With DFT (r2SCAN), we obtain for tetragonal Ta3Nb2Rh in P4/mmm, No. 123 a mean density of states in a window of roughly ±0.2 eV centred on EF of 0.781 states/eV per atom, a free-carrier plasma energy averaged over all directions of 5.733 eV, an intraband plasma energy for polarisation parallel to the basal plane of 6.299 eV, an intraband plasma frequency ωp (E ∥ c) of 4.387 eV, an orientationally averaged ρλ figure of merit of 8.896 10⁻¹⁶ Ω m² and a resistivity–mean free path product in the basal plane of 7.254 10⁻¹⁶ Ω m². Calculations on HfZrN in Cmmm with r2SCAN-L yield a mean density of states in a window of roughly ±0.2 eV centred on EF of 0.439 states/eV per atom. Calculations on HfPdNiAl in P63mc with HSE12s yield a mean density of states in a window of roughly ±0.2 eV centred on EF of 0.457 states/eV per atom. Calculations on orthorhombic NbRuIrCo in Pmmm, No. 47 with DFT (r2SCAN) yield a mean density of states in a window of roughly ±0.2 eV centred on EF of 0.777 states/eV per atom and an avg. Fermi velocity vF of 4.268 10⁵ m/s. Calculations on trigonal SrLaAg2Ga2 in P-3m1, No. 164 (under uniaxial strain of -1.2% in the [11-20] direction) with hybrid DFT (HSE06) (remark: doubtful: it relaxed to a cell whose proportions differ from the given one's by over 8%) yield a mean density of states in a window of roughly ±0.2 eV centred on EF of 0.677 states/eV per atom, an energy relative to the unstrained structure of 0.610 meV atom⁻¹ and a uniaxial tensile stress (negative in compression) of -0.539 GPa. Calculations on tetragonal HfGeP in P4/nmm, No. 129 with N12 yield a mean density of states in a window of roughly ±0.2 eV centred on EF of 0.298 states/eV per atom. Calculations on hexagonal ZrSi2 in P6422, No. 181 (in the TaSi2 lattice) with hybrid DFT (HSE06) yield a mean density of states in a window of roughly ±0.2 eV centred on EF of 0.317 states/eV per atom. Calculations on MoAs in P-6m2 (-3% uniaxial strain along [0001]) with rSCAN yield a mean density of states in a window of roughly ±0.2 eV centred on EF of 0.495 states/eV per atom, an avg. Fermi velocity vF of 5.033 10⁵ m/s, an energy relative to the unstrained structure of 15.30 meV atom⁻¹ and a uniaxial tensile stress (negative in compression) of -10.11 GPa. With DFT-PBEsol, we obtain for Ta3ZrVN5 in P3m1 (on the lattice of Ta3NbVN5) a mean density of states in a window of roughly ±0.2 eV centred on EF of 0.222 states/eV per atom. Calculations on rhombohedral TiTaZnC in R3m, No. 160 with DFT (r2SCAN) yield a mean density of states in a window of roughly ±0.2 eV centred on EF of 0.582 states/eV per atom, an avg. Fermi velocity vF of 3.368 10⁵ m/s, a free-carrier plasma energy averaged over all directions of 4.020 eV, an intraband plasma energy for polarisation parallel to the basal plane of 4.220 eV, an intraband plasma frequency ωp (E ∥ c) of 3.586 eV and an orientationally averaged ρλ figure of merit of 11.87 10⁻¹⁶ Ω m². With BEEF-vdW, we obtain for monoclinic TiMoReS6 in Cm, No. 8 (external pressure of 4.5 GPa) a mean density of states in a window of roughly ±0.2 eV centred on EF of 0.205 states/eV per atom. With hybrid DFT (HSE06), we obtain for trigonal Cu2Ga in P-3m1, No. 164 a mean density of states in a window of roughly ±0.2 eV centred on EF of 0.176 states/eV per atom. With DFT (r2SCAN), we obtain for rhombohedral ReB2 in R-3m, No. 166 (+1.6% (10-10) biaxial strain, out-of-plane dimension fixed) a mean density of states in a window of roughly ±0.2 eV centred on EF of 0.283 states/eV per atom, an energy relative to the unstrained structure of 11.54 meV atom⁻¹ and an average in-plane normal stress (+ tensile, − compressive) of 12.41 GPa. Calculations on cubic CaCu4In in F-43m, No. 216 (under uniaxial strain of +1.5% in the [001] direction) with BLYP yield a mean density of states in a window of roughly ±0.2 eV centred on EF of 0.475 states/eV per atom, an energy relative to the unstrained structure of 0.945 meV atom⁻¹ and a uniaxial tensile stress (negative in compression) of 1.111 GPa. With HISS, we obtain for cubic CdEr3N in Pm-3m, No. 221 a mean density of states in a window of roughly ±0.2 eV centred on EF of 0.186 states/eV per atom, a spin polarisation in the vicinity of the Fermi level of -15.82 % and a largest on-site spin moment of 2.997 μ_B. Calculations on orthorhombic Mg3Au2Cu in Cmmm, No. 65 with v2-sregTM yield a mean density of states in a window of roughly ±0.2 eV centred on EF of 0.284 states/eV per atom. With LDA (VWN), we obtain for monoclinic Pd2Pt2Al in C2/m, No. 12 (in the Ni2Pt2Al lattice) a mean density of states in a window of roughly ±0.2 eV centred on EF of 0.736 states/eV per atom. With DFT-PBEsol, we obtain for tetragonal LaYCuZn in P4mm, No. 99 (in the LaYAuZn lattice) a mean density of states in a window of roughly ±0.2 eV centred on EF of 1.002 states/eV per atom, an avg. Fermi velocity vF of 2.915 10⁵ m/s, a free-carrier plasma energy averaged over all directions of 3.874 eV, an intraband plasma energy for polarisation parallel to the basal plane of 4.042 eV, an intraband plasma frequency ωp (E ∥ c) of 3.514 eV and an orientationally averaged ρλ figure of merit of 13.20 10⁻¹⁶ Ω m². With r2SCAN+SOC, we obtain for Nb4TiMo3 in P4/mmm a mean density of states in a window of roughly ±0.2 eV centred on EF of 0.984 states/eV per atom. With r2SCAN+rVV10, we obtain for tetragonal LaAlGe in I41md, No. 109 a mean density of states in a window of roughly ±0.2 eV centred on EF of 0.176 states/eV per atom. With DFT (r2SCAN), we obtain for trigonal TiMoSSe3 in P3m1, No. 156 (biaxial ε∥ = -0.8%, (0001) plane) a mean density of states in a window of roughly ±0.2 eV centred on EF of 0.261 states/eV per atom. With DFT-PBEsol, we obtain for Zr2Ta2CoIrSi4 in C222 a mean density of states in a window of roughly ±0.2 eV centred on EF of 0.867 states/eV per atom, a spin polarisation in the vicinity of the Fermi level of -9.36 % and a largest on-site spin moment of 0.722 μ_B. Calculations on Mg2Pd2Al in Immm (+1.5% uniaxial strain along [001], other dimensions held) with LAK yield a mean density of states in a window of roughly ±0.2 eV centred on EF of 0.363 states/eV per atom. With MS-PBEl, we obtain for In2O in P63mc (on the lattice of Sc2O) a mean density of states in a window of roughly ±0.2 eV centred on EF of 0.297 states/eV per atom.